{"compound": "uncovered InP(110)", "system": "band of the Hf-P stretch of P bonded to Hf and three In (mixed with the symmetric Hf-Cl stretch of Cl bonded to Hf and In; motion of the slab's own bonds; one mode per cell) at the reacting site after the step HfCl4 → HfCl3* + Cl*, 1.5 nm² cell", "method": "r2SCAN+rVV10", "remark": "noisy force constants; the product may have lower forms", "longitudinal interatomic force constant (Cartesian IFC) of the bond [eV/Å²]": 9.6, "contribution of the assigned motion to the band [%]": 44}
{"compound": "CHCC* → CCC* + H* step on the (101) face of Al/Cu-terminated θ-CuAl2", "method": "RPBE//rev-vdW-DF2", "remark": "the surface itself rearranges", "forward barrier E_a,fwd, referenced to the adsorbed reactant [eV]": 1.72}
{"compound": "gaseous Mo(PhEt)(CO)", "system": "name: carbonyl(ethylbenzene)molybdenum", "method": "binary-encounter-Bethe (BEB) theory on G0W0 levels//ωB97X-D3(BJ)", "remark": "not checked against measurements", "maximum total EI cross section [Å²]": 31.9, "electron energy at the ionization cross section maximum [eV]": 70}
{"compound": "Si_i point defect near the SiO2-on-Si3N4 interface", "system": "1.8 Å into the amorphous SiO2 from interface 1, bonded to 1 N + 2 O + 1 Si at charge +2, bonded to 2 O + 2 Si at charge 0", "method": "HISS", "remark": "one site in one model; shallow levels aren't counted; includes a wider rearrangement of the stack; the defect moves or rebonds away from this site", "thermodynamically stable charge state with E_F at the valence band maximum of amorphous Si3N4 [e]": 2, "equilibrium charge state at E_F = E_C in a-Si3N4 [e]": 0.00}